DFT results

| compound | system | functional | remark | result |
|---|---|---|---|---|
| hydroxylated α-Al2O3(0001) (15.3 bridging OH/nm²) | W atom (in Cl4W; bonded to 4 Cl, and to O of the surface) of the adsorbed product of the step O-H* + WCl5 → O-WCl4* + HCl, surface coverage 0.73 nm⁻² | HSE06 ΔSCF on r2SCAN+rVV10 geometries | not checked against measurements; the product may have lower forms; less sure, as electrons probably drifted into a level that the hole pulls down; about the mean of a spin-split line; less sure for a transition metal in a compound | core-level W 4f7/2 binding-energy shift (relative to W bonded to 6 F in gaseous WF6) -6.98 eV |
| bare Co(0001) | W atom (in Cl3OW; bonded to O and 3 Cl, and to 3 Co of the surface) of reacted WOCl4 (split into Cl3OW (on Co) and Cl (on Co)), coverage 1.19 per nm² | RPBE ΔSCF on r2SCAN+rVV10 geometries | not checked against measurements; other products may be lower; less sure for a transition metal in a compound | core-level W 4f7/2 binding-energy shift (relative to W bonded to O and 4 Cl in gaseous WOCl4, after adding the adsorbate-free surface's work function) -5.06 eV |
| β-Si3N4(0001) with 6.0 NH2 and 6.0 NH per nm² | W atom (in a molecule with no bond to the surface; bonded to 4 N) of intact adsorbed W(NtBu)2(NMe2)2, coverage 0.67 per nm² | PBEsol ΔSCF on r2SCAN+rVV10 geometries | not checked against measurements; less sure for a transition metal in a compound | core-level W 4f7/2 binding-energy shift (relative to W bonded to 4 N in gaseous W(NtBu)2(NMe2)2) -0.67 eV |
| bare Ir(111) | W atom (bonded to O and 4 Cl, and to 2 Ir of the surface) of intact adsorbed WOCl4, coverage 0.98 per nm² | r2SCAN ΔSCF on r2SCAN+rVV10 geometries | not checked against measurements; partly dissociated, with a bond stretched by over 18%; at best metastable, as a reacted form is lower; less sure for a transition metal in a compound | core-level W 4f7/2 binding-energy shift (relative to W bonded to O and 4 Cl in gaseous WOCl4, after adding the adsorbate-free surface's work function) -4.31 eV; initial-state part of the W 4f7/2 shift (relative to W bonded to O and 4 Cl in gaseous WOCl4, after adding the adsorbate-free surface's work function) -1.00 eV; final-state (screening) part of the W 4f7/2 shift (relative to W bonded to O and 4 Cl in gaseous WOCl4, after adding the adsorbate-free surface's work function) -3.31 eV |